r2SCAN+rVV10 gives C22H18Cu4I4N4S2 in P-1, #2 an electron effective mass of 21.00 m_e.